Simulation summary

At the transition-state theory on rev-vdW-DF2//r2SCAN+rVV10 level, the reaction MoCl5 → MoCl4* + Cl* at a full inhibitor layer of hexafluoroacetylacetone (enol) (bound by Hhfac → C5HO2F6* + ½ H2; 2.8 per nm²) on bare TiN(100) surface (cell footprint 1.78 nm², gas pressure set to 10 Pa) (remark: not checked against measurements; a product has no bond to the surface, and might desorb; an unconfirmed saddle; other bonds change too; with estimated vibrations) shows a log10(k_rev/s⁻¹) at 400 °C of 1.4.
According to rev-vdW-DF2, Br2/t-MoSi2(112) (Si-terminated) (remark: this method missed its lab check) has a ΔE_ads (negative for stable adsorption) of -1.44 eV and a formation energy referenced to gas-phase HBr and H2 of -0.55 eV.
At the scalar-relativistic MP2 level, a single gas-phase pair of neutral Li and Sr atoms (lowest-energy spin-unrestricted solution found) (remark: unlike r2SCAN's) shows a number of unpaired electrons (n_α − n_β) at r = 0.8 Å of 1, a number of unpaired electrons (n_α − n_β) at r = 0.9 Å of 1, a number of unpaired electrons (n_α − n_β) at r = 1 Å of 1, a number of unpaired electrons (n_α − n_β) at r = 1.1 Å of 1 and a number of unpaired electrons (n_α − n_β) at r = 1.2 Å of 1.
At the DFT (PBEsol) level, shandite-type Pb2Rh3S2 (after r2SCAN structural relaxation) shows a ballistic conductance per unit area across the (0001) plane of 0.344 ×10¹⁵ S/m², a ballistic conductance per unit area across the (10-10) plane of 0.358 ×10¹⁵ S/m², a ballistic conductance per unit area across the (11-20) plane of 0.354 ×10¹⁵ S/m² and a ballistic conductance per unit area across the (10-11) plane of 0.360 ×10¹⁵ S/m².
According to DFT (r2SCAN), an N dangling bond (backed by three Ga) near the interface of Al2O3 on GaN(0001) (1.0 Å into the GaN from interface 2, the N face, (000-1), of GaN against Al2O3, total charge 0, reaction: N• + H2 → N-H + H) (remark: one path at one site in one model; the start is hardly a minimum; not checked against measurements) has an IS energy referenced to the separated reactants, neutral dangling bond and gas-phase H2 of 0.47 eV.
At the scalar-relativistic MP2 level, a single gas-phase pair of neutral Li and Ta atoms (lowest electronic state found, relative to the separated-atom limit) (remark: not checked against measurements) shows a pair potential V(r) at r = 0.4 Å of 685.3 eV, a pair potential V(r) at r = 0.45 Å of 490.9 eV, a pair potential V(r) at r = 0.5 Å of 358.0 eV and a pair potential V(r) at r = 0.6 Å of 201.1 eV.
At the r2SCAN+rVV10 level, Gd/Ta co-substituted Pca2₁ Hf0.5Zr0.5O2 (Gd on 3.12% of cation sites, Ta on 3.12% of cation sites) (unstressed, a single quasi-random Hf15Zr15GdTaO64 supercell, uniform P reversal in which polar and spacer layers trade places) (remark: not checked against measurements) shows an energy of the switched state relative to the initial state, with the dopant sites unchanged of -0.2 meV per formula unit and a spontaneous polarisation along c, taken as half the switched charge of 53.5 μC/cm2.
At the scalar-relativistic r2SCAN level, an isolated pair of neutral H and Y atoms (lowest electronic state found, classical scattering by the repulsive part of the potential, Y striking H at rest, by laboratory energy) (remark: not checked against measurements) shows a nuclear stopping cross-section ε_n at an incident energy of 8920 eV of 220 eV Å², a nuclear stopping cross-section ε_n at an incident energy of 26760 eV of 292 eV Å², a nuclear stopping cross-section ε_n at an incident energy of 89200 eV of 318 eV Å² and a nuclear stopping cross-section ε_n at an incident energy of 267601 eV of 300 eV Å².
According to DFT (r2SCAN), wurtzite-type GaN with yttrium substituted on 8.33% of the cation sites (biaxially strained (-1%) (0001) film, single Ga44Y4N48 SQS, coherent polarization reversal through the layered hexagonal phase) (remark: the same calculation in r2SCAN+rVV10 missed its lab check; real films switch at far lower fields) has an intrinsic E_c from the steepest slope of the path (forward) of 43.3 MV/cm and an intrinsic coercive field from the maximum slope of the switching path, backward of 43.5 MV/cm.
According to PBEsol on HSE06 geometries, interstitial Zr in monoclinic ZrO2 (P21/c) (charge +3, spin 1/2, about C1 symmetry) has an integrated spin density summed over all O sites of 0.27 electrons and an integrated spin density summed over all Zr sites of 0.73 electrons.
At the r2SCAN-D4/SMD//B3LYP-D4 level, Si-C bond breaking by HF in the water-solvated Si(OSiH3)2(OH)-CH3 cluster model of a low-permittivity organosilicate (3 extra explicit H2O, [etchant] = 1 M, associative pathway) (remark: this method missed its lab check) shows a Gibbs free energy of association of the separated reactants into the reactant complex at 25 °C of 22.0 kJ mol⁻¹, a free energy of TS1 with respect to the isolated reactants at 25 °C (Si–F formation with 2 H transfers) of 59.7 kJ mol⁻¹, a ΔG_IM relative to the sum of the isolated reactants (adduct intermediate, T = 25 °C) of 55.9 kJ mol⁻¹, a Gibbs free energy of TS2 (Si–C bond cleavage with H transfer) relative to the separated reactants at 25 °C of 153.3 kJ mol⁻¹ and a product-complex free energy at 25 °C, referenced to the free reactants of -86.3 kJ mol⁻¹.
At the LAK on r2SCAN geometries level, a Ga atom (neighbours O at 1.87, 1.90, 1.91 and 1.94 Å; nearest metal Ga at 2.69 Å; 1.67 Å from the defect) at an O vacancy (charge +1; the missing O was bonded to 2 Ga; nearest metals Ga at 1.7 Å, Ga at 1.9 Å, Ga at 3.0 Å, Ga at 3.5 Å and Ga at 3.6 Å) in Ga2O3 in the amorphous phase (remark: a learned potential made the glass; this form is never the stable one in HSE06) shows a spin-up minus spin-down s-electron count in the atomic PAW sphere of 0.006 electrons, a p-projected spin density integrated over the atomic PAW sphere of 0.015 electrons and a d-orbital spin population in the atom's PAW sphere of 0.010 electrons.